DFT results

crystal; case; theory; remark; activation energy for reaction out of the adsorbed state from the Arrhenius equation at 250 °C [eV]; log10 of the rate constant from the adsorbed state in s⁻¹ at 250 °C; base-10 logarithm of the per-site forward rate in s⁻¹ at 250 °C, assuming no reverse reaction
monoclinic HfO2(-111) hydroxylated to 2.3 OH/nm² at terminal sites and 2.3 OH/nm² at bridging sites; "reaction [C4H9S]* + HfCl4 → Cl* + [C4H9S]HfCl3* at a full inhibitor layer of butanethiol (bound by BuSH + OH* → C4H9S* + H2O; 3.8 per nm²), 1.31 nm² cell, gas at 10 Pa"; transition-state theory on optB88-vdW//r2SCAN+rVV10; "not checked against measurements; from a constrained structure, not a true saddle; the top may be a constrained point on the way into the layer; the top of the way in, as none of the reaction's own was located; with estimated vibrations"; 0.72; 7.1; 2.4